Calculated properties

We ran HSE06 on r2SCAN geometries on a Zn atom (bonded to 5 O at 1.95 to 2.42 Å) in glassy InGaZnO₄ (melt-quench model no. 8, without defects) (remark: such values missed their lab check; a learned potential made the glass) and found that its ⁶⁷Zn quadrupolar coupling constant C_Q is 31.1 MHz.